{"compound": "hydrogen-passivated Ge(100)-2×1 surface with a single H on every dimer atom", "system": "surface Ge atom (bonded to 3 Ge, and to Ga of the adsorbate; 0.1 Å above the adsorbate-free surface's top heavy atom) beside the adsorbed product of the step Ge-H* + GaMe3 → Ge-GaMe2* + CH4, coverage 0.78 per nm²", "method": "r²SCAN on r²SCAN+rVV10 geometries", "remark": "the product may have lower forms", "Bader charge of Ge (ground state) [e]": -0.15, "Bader charge of Ge (with the core hole, counting its charge) [e]": -0.47}